According to DFT (r2SCAN), orthorhombic Mg$_2$Ir$_5$Si$_3$ (#36) has a formation energy of -0.6 eV per atom.
At the DFT (r2SCAN) level, rhombohedral Li$_4$BiSc$_3$S$_8$ (#166) shows a formation energy of -1.7 eV per atom.
At the DFT (r2SCAN) level, cubic TaRuRhIn (#216) shows a formation energy of -0.4 eV per atom.
According to r²SCAN+rVV10, monoclinic Na$_2$Sr$_3$Br$_8$ (#12) has a formation energy of -2.2 eV per atom.